Computed values

At the HSE06 level, Na$_{5}$CeS$_{4}$ (space group Immm) shows a theoretical bandgap of 3.32 eV.
At the r2SCAN level, ordered Hg$_{0.2}$Cd$_{0.8}$O (space group I4/m) shows a C16 of -3.0 GPa.